DFT results

Sr3Sc4O9 [R-3, #148] by DFT-PBEsol → elastic constant C13 66.73 GPa, elastic constant C33 279.4 GPa, elastic constant C44 49.50 GPa, Poisson's ratio (Hill average) 0.292, longitudinal speed of sound in a polycrystal 7.067 km/s, transverse speed of sound in a polycrystal 3.831 km/s
Cs2KAt3 [P-3m1] by DFT-PBEsol → elastic constant C13 8.36 GPa, elastic constant C33 12.81 GPa, elastic constant C44 8.00 GPa, Poisson's ratio (Hill average) 0.306, longitudinal speed of sound in a polycrystal 1.807 km/s, transverse speed of sound in a polycrystal 0.956 km/s
Ba4BiTe2I [I4/mmm] by DFT-PBEsol → elastic constant C13 7.27 GPa, elastic constant C33 63.06 GPa, elastic constant C44 9.09 GPa, Poisson's ratio (Hill average) 0.265, longitudinal speed of sound in a polycrystal 2.966 km/s, transverse speed of sound in a polycrystal 1.676 km/s
CsKAg2Te2 [P-3m1, #164] by DFT-PBEsol → elastic constant C13 11.41 GPa, elastic constant C33 26.69 GPa, elastic constant C44 12.05 GPa, Poisson's ratio (Hill average) 0.258, longitudinal speed of sound in a polycrystal 2.994 km/s, transverse speed of sound in a polycrystal 1.710 km/s
Cs2TiBr5I [I4mm] by DFT-PBEsol → elastic constant C13 8.26 GPa, elastic constant C33 15.79 GPa, elastic constant C44 7.70 GPa, Poisson's ratio (Hill average) 0.271, longitudinal speed of sound in a polycrystal 2.066 km/s, transverse speed of sound in a polycrystal 1.159 km/s
MgWRh2 [P4/mmm, #123] by DFT-r2SCAN → elastic constant C13 129.7 GPa, elastic constant C33 217.7 GPa, elastic constant C44 123.2 GPa, Drude plasma energy (mean over directions) 6.505 eV, Drude plasma energy (in the basal plane) 6.288 eV, Drude plasma energy (along c) 6.919 eV
Be3ZnS2Se2 [R3m, #160] by DFT-PBEsol → elastic constant C13 41.65 GPa, elastic constant C33 178.8 GPa, elastic constant C44 41.81 GPa, Poisson's ratio (Hill average) 0.255, longitudinal speed of sound in a polycrystal 6.106 km/s, transverse speed of sound in a polycrystal 3.501 km/s
HfTiMnPd [P4mm, #99] by DFT-HSE06 → elastic constant C13 136.2 GPa, elastic constant C33 254.5 GPa, elastic constant C44 73.99 GPa, Poisson's ratio (Hill average) 0.319, longitudinal speed of sound in a polycrystal 5.090 km/s, transverse speed of sound in a polycrystal 2.626 km/s
PdCuZnAl [P4mm, #99] by DFT-PBEsol → elastic constant C13 139.4 GPa, elastic constant C33 171.8 GPa, elastic constant C44 92.92 GPa, Drude plasma energy (mean over directions) 7.876 eV, Drude plasma energy (in the basal plane) 7.966 eV, Drude plasma energy (along c) 7.694 eV
YAlN2 [P3m1, #156] by DFT-PBEsol → elastic constant C13 113.9 GPa, elastic constant C33 206.1 GPa, elastic constant C44 34.99 GPa, Poisson's ratio (Hill average) 0.360, longitudinal speed of sound in a polycrystal 6.779 km/s, transverse speed of sound in a polycrystal 3.166 km/s
lithium aluminum telluride [P-3m1, #164] by DFT-PBEsol → elastic constant C13 18.55 GPa, elastic constant C33 58.29 GPa, elastic constant C44 18.21 GPa, Poisson's ratio (Hill average) 0.260, longitudinal speed of sound in a polycrystal 3.757 km/s, transverse speed of sound in a polycrystal 2.140 km/s
Mg2Zn2SeTe3 [P-4m2] by DFT-PBEsol → elastic constant C13 37.94 GPa, elastic constant C33 62.97 GPa, elastic constant C44 18.83 GPa, Poisson's ratio (Hill average) 0.341, longitudinal speed of sound in a polycrystal 3.807 km/s, transverse speed of sound in a polycrystal 1.869 km/s
LuNiF6 [R-3] by DFT-PBEsol → elastic constant C13 14.33 GPa, elastic constant C33 70.05 GPa, elastic constant C44 20.64 GPa, largest spin moment on one atom 0.823 μB, Poisson's ratio (Hill average) 0.118, longitudinal speed of sound in a polycrystal 2.587 km/s
TlVF6 [R-3m, #166] by DFT-PBEsol → elastic constant C13 9.23 GPa, elastic constant C33 33.66 GPa, elastic constant C44 4.60 GPa, Poisson's ratio (Hill average) 0.326, longitudinal speed of sound in a polycrystal 2.366 km/s, transverse speed of sound in a polycrystal 1.202 km/s
TlSnF3 [R-3, #148] by r²SCAN+rVV10 → elastic constant C13 19.77 GPa, elastic constant C33 38.05 GPa, elastic constant C44 3.29 GPa, Poisson's ratio (Hill average) 0.454, longitudinal speed of sound in a polycrystal 2.106 km/s, transverse speed of sound in a polycrystal 0.611 km/s
Lu2In2GaN5 [R-3m, #166] by DFT-PBEsol → elastic constant C13 98.52 GPa, elastic constant C33 348.6 GPa, elastic constant C44 76.75 GPa, Poisson's ratio (Hill average) 0.309, longitudinal speed of sound in a polycrystal 5.490 km/s, transverse speed of sound in a polycrystal 2.885 km/s
SrCa2Sb2 [P-3m1, #164] by DFT (LDA) → elastic constant C13 27.92 GPa, elastic constant C33 35.26 GPa, elastic constant C44 27.34 GPa, Poisson's ratio (Hill average) 0.284, longitudinal speed of sound in a polycrystal 3.821 km/s, transverse speed of sound in a polycrystal 2.100 km/s
LiSr2AgSb2 [P-6m2, #187] by DFT-PBEsol → elastic constant C13 22.19 GPa, elastic constant C33 50.98 GPa, elastic constant C44 29.29 GPa, Poisson's ratio (Hill average) 0.210, longitudinal speed of sound in a polycrystal 3.917 km/s, transverse speed of sound in a polycrystal 2.373 km/s
BaSr3Sn4O12 [P4/mmm] by DFT-PBEsol → elastic constant C13 82.43 GPa, elastic constant C33 302.7 GPa, elastic constant C44 85.27 GPa, Poisson's ratio (Hill average) 0.248, longitudinal speed of sound in a polycrystal 6.566 km/s, transverse speed of sound in a polycrystal 3.802 km/s
Sr4GeSn [R-3m] by DFT-r2SCAN → elastic constant C13 18.61 GPa, elastic constant C33 48.05 GPa, elastic constant C44 22.17 GPa, Poisson's ratio (Hill average) 0.237, longitudinal speed of sound in a polycrystal 3.740 km/s, transverse speed of sound in a polycrystal 2.195 km/s
ordered Cs0.5Rb0.5H [R3m, #160] by PBEsol+D4 → elastic constant C13 4.64 GPa, elastic constant C33 30.46 GPa, elastic constant C44 8.10 GPa, Poisson's ratio (Hill average) 0.230, longitudinal speed of sound in a polycrystal 2.559 km/s, transverse speed of sound in a polycrystal 1.516 km/s
W3Mo [P4/mmm] by DFT-r2SCAN → elastic constant C13 194.8 GPa, elastic constant C33 534.6 GPa, elastic constant C44 139.4 GPa, Poisson's ratio (Hill average) 0.290, longitudinal speed of sound in a polycrystal 5.491 km/s, transverse speed of sound in a polycrystal 2.987 km/s
TiIr2Al [I4/mmm, #139] by DFT (LDA) → elastic constant C13 193.6 GPa, elastic constant C33 409.6 GPa, elastic constant C44 137.0 GPa, Poisson's ratio (Hill average) 0.288, longitudinal speed of sound in a polycrystal 5.692 km/s, transverse speed of sound in a polycrystal 3.106 km/s
Li2HfI6 [P-31m, #162] by rVV10 → elastic constant C13 6.67 GPa, elastic constant C33 28.15 GPa, elastic constant C44 5.87 GPa, Poisson's ratio (Hill average) 0.265